- decomposition of surface-bound H₂O to surface-bound OH and H on Ru(0001) with 6.9 coadsorbed CH₃ per nm², A = 1.02 nm²: rev-vdW-DF2 O-H distance in the transition state (breaking bond) 1.42 Å, magnitude of the transition state's imaginary frequency (rigid slab) 1141 cm-1, net Bader charge on the adsorbate in the transition state -0.39 e, zero-point correction to the forward barrier -0.20 eV